First-principles data

Calculations on the reaction O-H* + (O)2Al(OiPr)* → (O)3Al* + iPrOH (later ligand exchange; following O-H* + AlMe2(OiPr) → O-AlMe(OiPr)* + CH4 and then O-H* + O-AlMe(OiPr)* → (O)2Al(OiPr)* + CH4; the grafted Al is bonded to two O, one OH and one Si of the surface) on amorphous SiO2 with a surface OH concentration of 4.1 per nm² (surface supercell of 1.45 nm²) with RPBE//r2SCAN+rVV10 (remark: r2SCAN+rVV10 missed its lab check on barriers; one patch of a glass that a learned potential made) yield an activation barrier of 0.47 eV, an activation energy of the reverse reaction starting from the adsorbed products of 0.31 eV and an energetic span of the reaction path, desorption included (largest rise from any state to a later one) of 1.67 eV.